[HSE06] monoclinic HfO₂ (P2₁/c, no. 14), Zr_Hf-Ca_Hf, charge -1, spin 1/2, about C1 symmetry, nucleus: Hf with 7 O at 2.04 to 2.24 Å, 3.2 Å from the atom with the most spin (remark: this charge is never the stable one; the isotropic part lacks core polarization): isotropic ¹⁷⁷Hf hyperfine coupling a = -5.66 MHz, axial ¹⁷⁷Hf hyperfine coupling b (A∥ = a + 2b) = -0.22 MHz
[rev-vdW-DF2] α-cristobalite SiO₂(101) surface with 4.9 single silanol groups per nm², band of the Si-O stretch of O bonded to Hf and Si (mixed with the Hf-O stretch of O bonded to Hf and Si; one mode per cell) at the reacting site after the step Hf-O-H* + TiCl4 → Hf-O-TiCl3* + HCl (earlier: HfCl4 binds at O-H and loses Cl as HCl, then H2O replaces the grafted group's Cl with OH, releasing HCl (three times)), 1.6 nm² cell (remark: the product may have lower forms): mean length of the stretching bonds = 1.633 Å
[r2SCAN] monoclinic ZrO₂, Y_Zr-F_O, charge 0, on the O site with 3 Zr at 2.05 to 2.16 Å: Bader charge of O (one atom 2.2 Å from the defect's centre) = -1.37 e, Bader charge of O (mean over 2 atoms 2.3 Å from the defect's centre) = -1.31 e, Bader charge of O (one atom 2.7 Å from the defect's centre) = -1.37 e, Bader charge of Zr (one atom 2.8 Å from the defect's centre) = 2.66 e, Bader charge of O (one atom 2.9 Å from the defect's centre) = -1.37 e, Bader charge of Zr (one atom 3.1 Å from the defect's centre) = 2.66 e